First-principles data

Hf3Zr2Fe2 (No. 12)
functional: r²SCAN
log-log slope of magnetic moment versus volume: 3.63
bulk modulus −V(∂P/∂V): 110 GPa

Sn4AsSe3 (No. 139)
functional: r2SCAN+rVV10
intensity reflection coefficient at 450 nm: 67 %
intensity reflection coefficient at 550 nm: 68 %
intensity reflection coefficient at 633 nm: 62 %
intensity reflection coefficient at 650 nm: 62 %

SrMg2ZnIn4 (No. 166)
functional: r²SCAN
ħω_p: 4.38 eV
r.m.s. Fermi speed: 7.70 ×10⁵ m/s
figure of merit ρ0λ: 21.2 ×10⁻¹⁶ Ω m²
smallest principal plasma frequency: 3.34 eV
maximum plasma energy ħω_p: 4.82 eV
figure of merit ρλ along the optimal transport axis: 18.2 ×10⁻¹⁶ Ω m²

Ra3Al2Ge2 (No. 71)
functional: r²SCAN
hyperbolic bandwidth: 0.24 eV
mean imaginary dielectric constant ε₂ due to interband transitions at wavelengths of 800 to 2500 nm: 10

TaNb4W3 (Pmna)
functional: r²SCAN
density of states at the Fermi energy: 0.91 per eV per atom

NbW4 (C2/m)
functional: r²SCAN
volume per atom: 16.2 Å3/atom

Mg6AuIn2 (No. 189)
functional: r²SCAN
distance between the nearest magnesium and gold atoms: 2.73 angstrom
distance between the nearest magnesium and indium atoms: 3.01 angstrom

Na2HgPb (No. 63)
functional: r²SCAN
lightness (L*): 83
color coordinate a*: 2
CIELAB b*: 3
C*ab: 4